{"compound": "Fr2LiLuI6", "space_group": "Fm-3m", "method": "HSE06", "calculated least direct gap [eV]": 4.29, "calculated band gap with spin-orbit coupling [eV]": 4.03, "calculated least direct gap with spin-orbit coupling [eV]": 4.03}
{"compound": "Rh₆Mg₂C", "space_group": "Fm3̄m", "method": "r²SCAN", "remark": "metallic, and in good metals electrons carry most of the heat", "electronic thermal conductivity by Wiedemann Franz at 300 K [W/(m K)]": 46, "bulk over shear modulus": 2.22, "longitudinal sound speed [km/s]": 6.02, "transverse sound speed [km/s]": 3.19, "mean sound speed [km/s]": 3.57, "Debye temperature [K]": 446, "minimum lattice thermal conductivity [W/(m K)]": 1.2}
{"compound": "Tl₃FrCl₈", "space_group": "P3̄m1", "method": "r2SCAN+rVV10", "electrons per atom (filled shells, Tl 6s)": 1.3, "band centre from the valence band top (filled shells, Tl 6s) [eV]": -4.06, "electrons per atom (filled shells, Tl 6p)": 1.1, "electrons per atom (filled shells, Cl 3p)": 5.4, "band centre from the valence band top (filled shells, Cl 3p) [eV]": -1.11}
{"compound": "NpTlNaS₃", "space_group": "P2₁/m", "method": "r2SCAN+rVV10 shifted to the HSE06 gap", "calculated onset above band gap [eV]": 0.36, "onset of direct absorption at 10 per μm [eV]": 2.39, "direct absorption at 589 nm [per μm]": 1.8, "efficiency of an ideal solar cell 0.5 μm thick by direct absorption [%]": 18.8}
{"compound": "Zr6PtC4", "space_group": "Cmcm", "method": "r²SCAN", "volume [Å³/atom]": 15.2}
{"compound": "SnPdSc", "space_group": "P6̄2m", "method": "r²SCAN", "volume [Å³/atom]": 19.8}
{"compound": "AlYLa", "space_group": "I4mm", "method": "r²SCAN", "nearest neighbours (Y–Al) [Å]": 3.13, "nearest neighbours (La–Al) [Å]": 3.29}
{"compound": "GaBe₂CsF₈", "space_group": "R3̄m", "method": "r²SCAN", "distance to the next valence band [eV]": 0.00}
{"compound": "MnKP₂Se₇", "space_group": "P1", "method": "r2SCAN+rVV10", "nearest neighbours (P–Se) [Å]": 2.17, "nearest neighbours (Mn–Se) [Å]": 2.50, "nearest neighbours (K–Se) [Å]": 3.43}
{"compound": "Zr₆CO₂", "space_group": "P3̄1m", "method": "r²SCAN", "energy of formation [eV/atom]": -1.52}
{"compound": "Fr2RbNbTe4", "space_group": "I-42m", "method": "r2SCAN+rVV10", "hole mass (in the ab plane) [m_e]": 1.1, "hole mass (along c) [m_e]": 1.5}
{"compound": "LaRhN", "space_group": "P42/mmc", "method": "r²SCAN", "remark": "metallic, and in good metals electrons carry most of the heat", "bulk over shear modulus": 3.06, "longitudinal sound speed [km/s]": 5.08, "transverse sound speed [km/s]": 2.42, "mean sound speed [km/s]": 2.73, "Debye temperature [K]": 310, "minimum lattice thermal conductivity [W/(m K)]": 0.80}
{"compound": "Pd3Cu2As", "space_group": "Cmmm", "method": "r²SCAN", "electrons per atom (filled shells, Pd 4d)": 9.3, "band centre from the Fermi level (filled shells, Pd 4d) [eV]": -3.20, "electrons per atom (filled shells, Cu 3d)": 9.8, "band centre from the Fermi level (filled shells, Cu 3d) [eV]": -2.38, "electrons per atom (filled shells, As 4s)": 1.7, "band centre from the Fermi level (filled shells, As 4s) [eV]": -11.37}
{"compound": "ReCs₂I₄Br₂", "space_group": "C2/m", "method": "HSE06", "calculated least direct gap [eV]": 2.27}
{"compound": "Ba₂ZnScB₃O₉", "space_group": "P1̄", "method": "r²SCAN", "shear modulus [GPa]": 40.5, "Young's modulus [GPa]": 104, "Poisson ratio": 0.29, "density [g/cm³]": 4.49, "hydrostatic bulk modulus [GPa]": 75.6, "universal anisotropy index": 1.3}
{"compound": "RhHf₄N₂", "space_group": "Cmcm", "method": "r²SCAN", "unscreened plasma energy of free electrons [eV]": 3.58, "least unscreened plasma energy over polarisations [eV]": 2.17, "lowest plasmon [eV]": 18.22, "plasmonic quality −ε1/ε2 at 633 nm": 0.16, "sunlight absorbed by an opaque piece [%]": 46, "daylight through a 10 nm film [%]": 36}
{"compound": "RuCdF₆", "space_group": "R3̄", "method": "r2SCAN shifted to the HSE06 gap", "calculated onset above band gap [eV]": 0.08, "onset of direct absorption at 10 per μm [eV]": 5.73, "direct absorption at 589 nm [per μm]": 0.00, "efficiency of an ideal solar cell 0.5 μm thick by direct absorption [%]": 7.2}
{"compound": "TiLiNaN₂", "space_group": "C2/m", "method": "r²SCAN", "mean Bader charge (Na) [e]": 0.84, "mean Bader charge (Li) [e]": 0.85, "mean Bader charge (Ti) [e]": 1.93, "mean Bader charge (N) [e]": -1.81}
{"compound": "orthorhombic perovskite sodium trifluorozincate", "method": "r²SCAN", "electrons per atom (filled shells, Zn 3d)": 10, "band centre from the valence band top (filled shells, Zn 3d) [eV]": -3.13, "electrons per atom (filled shells, F 2p)": 5.8, "band centre from the valence band top (filled shells, F 2p) [eV]": -2.76}
{"compound": "Na2TlAcBr6", "space_group": "R3", "method": "r2SCAN shifted to the HSE06 gap with spin–orbit coupling", "onset of direct absorption at 1 per μm [eV]": 4.61, "calculated onset above band gap [eV]": 0.01, "onset of direct absorption at 10 per μm [eV]": 4.74, "direct absorption at 589 nm [per μm]": 0.00, "efficiency of an ideal solar cell 0.5 μm thick by direct absorption [%]": 0.0}
{"compound": "LaNbRh2Bi2", "space_group": "Pmn21", "method": "r²SCAN", "mean Bader charge (La) [e]": 1.43, "mean Bader charge (Nb) [e]": 1.30, "mean Bader charge (Rh) [e]": -1.05, "mean Bader charge (Bi) [e]": -0.31}
{"compound": "IrB", "space_group": "P-6m2", "method": "r²SCAN", "remark": "elastically unstable", "elastic constant (C11) [GPa]": 322, "elastic constant (C12) [GPa]": 373, "elastic constant (C13) [GPa]": 196, "elastic constant (C33) [GPa]": 812, "elastic constant (C44) [GPa]": 126}
{"compound": "InZnMgCa", "space_group": "F4̄3m", "method": "r²SCAN", "states at the Fermi level [per eV per atom]": 0.26}
{"compound": "Pt₄ScSr₂Si₃", "space_group": "P4̄m2", "method": "r²SCAN", "energy of formation [eV/atom]": -1.03}